Simulation summary

r2SCAN on HSE06 geometries gives the hydrogen-calcium pair (H<sub>i</sub>–Ca<sub>Al</sub>) in corundum (Al<sub>2</sub>O<sub>3</sub>) (charge -1, spin 1/2, about C1 symmetry, nucleus: Al with 6 O at 1.84 to 1.98 Å and 1 H at 1.91 Å, 1.91 Å from the atom with the most spin) (remark: this charge is never the stable one) a quadrupole coupling constant C<sub>Q</sub>(²⁷Al) of -3.39 MHz and an atomic spin population (Voronoi partitioning) of 0.002 electrons.

r2SCAN on HSE06 geometries predicts that the vacancy-zirconium pair (Va<sub>N</sub>–Zr<sub>Al</sub>) in AlN (charge -1, spin 1/2, about Cs symmetry, nucleus: Al with 4 N at 1.87 to 1.90 Å, 3.32 Å from the atom with the most spin, mean of 2 alike) has a quadrupole coupling constant C<sub>Q</sub>(²⁷Al) of 1.93 MHz and an atomic spin population (Voronoi partitioning) of 0.002 electrons.